Simulation summary

Within PBE, arsenic-site germanium (GeAs) (site 2 of 5) in Ga4Al2As5Sb (P3m1) (1/15 substitution) (remark: doubtful) is found to have a substitution energy E_sub of 1.28 eV.
Within PBEsol, chlorine-site sulfur (SCl) in B1 lithium chloride (1/27 substitution) is found to have a substitution energy E_sub of 3.45 eV.
Germanium-site aluminum (AlGe) in Ru4GeSi3 (R3) (1/4 substitution) was studied in r2SCAN, where its substitution energy E_sub equals -0.90 eV.
Within rSCAN, nitrogen-site carbon (CN) in Hf3AlN (Cmcm) (1/6 substitution) (remark: doubtful: it includes the strain energy of another functional's geometry) is found to have a substitution energy E_sub of 1.84 eV.
Arsenic-site silicon (SiAs) in InAlPAs (P3m1) (1/9 substitution) was studied in PET-OMat-S (machine-learned potential), where its substitution energy E_sub equals 1.42 eV.
Platinum-site manganese (MnPt) in Ir2PtCu2Al3 (Cmm2) (1/4 substitution) was studied in PBE, where its substitution energy E_sub equals 0.43 eV.
Within LDA, gallium-site tin (SnGa) in Ti2Ga (P6_3/mmc) (1/12 substitution) (remark: doubtful: it includes the strain energy of another functional's geometry) is found to have a substitution energy E_sub of 0.34 eV.
Within PBEsol, oxygen-site fluorine (FO) (site 6 of 6) in MgZnO2 (P3m1) (1/18 substitution) (remark: doubtful) is found to have a substitution energy E_sub of 0.43 eV.